Computed values

[rev-vdW-DF2] PdGeSe4 [P2/m, monoclinic], +1% biaxial strain in the (100) plane: calculated energy gap = 0.00 eV
[TPSS] MoIr2 [P6/mmm, hexagonal], on the lattice of MoNi2: D(E) averaged from about 0.2 eV below to about 0.2 eV above E_F = 0.684 states/eV per atom
[DFT-PBEsol] HfFe6Ir [P4/mmm], on the lattice of VFe6Ir: total magnetic moment per atom = 1.60 Bohr magnetons per atom
[r2SCAN+D3(BJ)] Sr2SeI2 [R-3m], on the lattice of Sr2TeI2: VRH shear modulus G = 6.52 GPa, Young's modulus E in the Hill approximation = 15.29 GPa, C11 = 31.51 GPa, C12 = 4.89 GPa, C13 = 1.80 GPa